First-principles data

DFT (PBEsol) run on ZnCdP₄ (F222, No. 22) finished: E_mix (ref. CdP₂ and ZnP₂, both I4122) = -1.803 meV atom⁻¹